Simulation summary

TASK on r²SCAN+rVV10 geometries predicts that a shorted capacitor of tetragonal (P4mm) BaTiO3 (001) between RuO2-ended SrRuO3(001) electrodes (17 cation planes thick, ending in BaO, cubic perovskite SrRuO3 strained to fit the film, abrupt single-domain model, with Sr in place of all the outermost cations at its top interface, polarized away from the top interface) (remark: not checked against measurements; sensitive to spin; sensitive to spin in the reference capacitor) has a shift of the top interface's electron barrier from the stoichiometric interface's of 0.08 eV.